Computed values

Calculations on a neutral Ir vacancy (next to 3 Co, 8 Ir and 1 Ni) in Ir6CoNi (space group C2/m) (32-atom cell, from the pure elements) with SevenNet-l3i5 (machine-learned potential) yield an E_form of 1.71 eV.

Calculations on a F_i^× center in NbZnF6 (space group R-3) (32 atoms per supercell, pure elements as reference) with GGA-PBEsol yield an E_form of -3.95 eV.

With SG4, we obtain for a V_Ge^× center in Ti3GeN2 (space group P6_3/mmc) (48 atoms per supercell, pure elements as reference) (remark: doubtful: it includes the strain energy of another functional's geometry) an E_form of 2.40 eV.

With GGA-PBEsol, we obtain for a V_Ti^× center (site 3 of 3) in ordered Zr0.25Ti0.75Fe (space group P4/mmm) (32 atoms per supercell, pure elements as reference) an E_form of 4.29 eV.

With GGA-PBEsol, we obtain for an O_i^× center in BaH2O7Br2 (space group C2/c) (24 atoms per supercell, pure elements as reference) an E_form of 0.92 eV.

Calculations on a neutral Na vacancy in NaAgO (space group Cmme) (24-atom cell, from the pure elements) with vdW-DF3-opt2 yield an E_form of 2.63 eV.

With GGA-PBEsol, we obtain for an Au_i^× center in trigonal BaSi2 (space group P-3m1) (27-atom supercell, Ba-rich conditions) an E_form of 1.09 eV.

With PET-OMat-S (machine-learned potential), we obtain for a V_W^× center (site 1 of 2) in W2Ta3TiN6 (space group P3m1) (48 atoms per supercell, pure elements as reference) an E_form of -1.24 eV.

With r2SCAN+SOC, we obtain for a neutral Pd-on-S antisite in Pd6S (space group P-31c) (42-atom cell, Pd-rich) (remark: doubtful: it includes the strain energy of another functional's geometry) an E_form of 3.00 eV.

With r²SCAN, we obtain for a V_Sr^× center in ordered Ba0.5Sr0.5Te (space group R3m) (28 atoms per supercell, pure elements as reference) an E_form of 6.51 eV.

With MACE-MPA-0 (machine-learned potential), we obtain for a neutral Pd vacancy in IrPdSi (space group F-43m) (48-atom cell, from the pure elements) an E_form of 1.80 eV.

With r2SCAN+D3(BJ)-ATM, we obtain for a V_As^× center (site 1 of 6) in ordered GaP0.25As0.75 (space group P3m1) (48 atoms per supercell, pure elements as reference) (remark: doubtful: it includes the strain energy of another functional's geometry) an E_form of 3.80 eV.

With LDA, we obtain for a V_Tl^× center in TlNaS3 (space group Cm) (30 atoms per supercell, pure elements as reference) an E_form of 1.40 eV.

With r2SCAN+rVV10, we obtain for a N_C^× center in MnC2N2S2 (space group P-1) (28 atoms per supercell, pure elements as reference) an E_form of 0.70 eV.

Calculations on a neutral W vacancy (site 2 of 2) in WTi2SiC4 (space group Pm) (32-atom cell, from the pure elements) with r2SCAN+SOC (remark: doubtful: it includes the strain energy of another functional's geometry) yield an E_form of 3.20 eV.

With optB88-vdW, we obtain for a H_i^× center in TiBaN2 (space group P4/nmm) (32 atoms per supercell, pure elements as reference) (remark: doubtful: it includes the strain energy of another functional's geometry) an E_form of 0.77 eV.

Calculations on a neutral N vacancy (next to 2 Al and 2 In) in InAl4N5 (space group Imm2) (50-atom cell, from the pure elements) with r2SCAN+D3(BJ)-ATM (remark: doubtful: it includes the strain energy of another functional's geometry) yield an E_form of 3.53 eV.

With rVV10, we obtain for a neutral Se-on-Te antisite (site 3 of 5) in Sb4SeTe5 (space group Cm) (30-atom cell, from the pure elements) an E_form of -0.24 eV.

Calculations on a Cd_Mg^× center in ZnCd3Mg2Te6 (space group P-4m2) (24 atoms per supercell, pure elements as reference) with LDA (remark: doubtful: it includes the strain energy of another functional's geometry) yield an E_form of 0.88 eV.

With GGA-PBEsol, we obtain for a Sc_In^× center in In3Sc10Te3 (space group P-62m) (32 atoms per supercell, pure elements as reference) an E_form of 2.24 eV.

Calculations on a neutral Zn vacancy (next to 7 Ca, 1 Sr and 6 Zn) in SrCa5Zn6 (space group C2/m) (36-atom cell, from the pure elements) with MACE-MPA-0 (machine-learned potential) yield an E_form of 0.69 eV.

With vdW-DF3-opt2, we obtain for a N_i^× center in W2CaB6 (space group Immm) (27 atoms per supercell, pure elements as reference) (remark: doubtful: it includes the strain energy of another functional's geometry) an E_form of 0.91 eV.

Calculations on a V_O^× center (next to 2 Hf and 1 Nb) in NbHfO4 (space group P-42_1m) (24 atoms per supercell, pure elements as reference) with r2SCAN+D3(BJ) (remark: doubtful: it includes the strain energy of another functional's geometry) yield an E_form of 6.43 eV.

With r²SCAN, we obtain for a neutral La vacancy (6-fold site) in La5Ga2Sn (space group I4/mcm) (32-atom cell, from the pure elements) an E_form of 1.67 eV.

Calculations on a H_i^× center in AlGa5Sb6 (space group Pmm2) (24 atoms per supercell, pure elements as reference) with MACE-MPA-0 (machine-learned potential) yield an E_form of 1.14 eV.

Calculations on a V_Cr^× center in Cr2Ti3C2N3 (space group R-3m) (40 atoms per supercell, pure elements as reference) with r2SCAN+rVV10 (remark: doubtful: it includes the strain energy of another functional's geometry) yield an E_form of 3.66 eV.

With r2SCAN+rVV10+SOC, we obtain for a V_Sc^× center in Ga2Ni2ScLa (space group P-3m1) (24 atoms per supercell, pure elements as reference) an E_form of 2.98 eV.

Calculations on a P_i^× center in Ga6PSb5 (space group Pmm2) (24 atoms per supercell, pure elements as reference) with PBEsol+D3 (remark: doubtful: it includes the strain energy of another functional's geometry) yield an E_form of 1.62 eV.

With MACE-MPA-0 (machine-learned potential), we obtain for a neutral Nb-on-W antisite (next to 3 S and 3 Te) in Nb2W2STe7 (space group P3m1) (36-atom cell, from the pure elements) (remark: doubtful: it includes the strain energy of another functional's geometry) an E_form of -1.50 eV.

With vdW-DF3-opt2, we obtain for a H_i^× center in HgCd2Te3 (space group P3m1) (36 atoms per supercell, pure elements as reference) (remark: doubtful: it includes the strain energy of another functional's geometry) an E_form of 1.27 eV.

Calculations on a V_Te^× center in Ag2Pd5Te (space group I4mm) (32 atoms per supercell, pure elements as reference) with BEEF-vdW (remark: doubtful: it includes the strain energy of another functional's geometry) yield an E_form of 1.88 eV.

Calculations on a Te_Ir^× center in Ir2La7Te2 (space group Imm2) (33 atoms per supercell, pure elements as reference) with r²SCAN yield an E_form of -1.16 eV.